Simulation summary

Pt₂Hf₂Sr (I4/mmm) by vdW-DF-C09 (remark: doubtful: it includes the strain energy of another functional's geometry) => enthalpy of formation -0.8 eV per atom